Computed values

[DFT-r2SCAN] amorphous InGaZnO4 cooled from the melt at 270 K/ps, O atom (bonded to 2 In, 1 Ga and 1 Zn; 2.80 Å from the defect) at interstitial H (charge -1; as H on metal; nearest metals Zn at 1.6 Å, In at 1.9 Å, Zn at 2.9 Å, In at 3.1 Å and Ga at 3.2 Å) (remark: not checked against measurements; a learned potential made the glass; usually not the lowest form at this charge; without the cell's charged background, about 0.2 eV higher per unit of positive charge; with the core hole its sign may differ): initial-state O 1s core-level shift (CLS) from the mean O binding energy in the defect-free film = 0.20 eV, initial-state oxygen 1s core-electron binding energy minus that of the same atom without the defect = -0.02 eV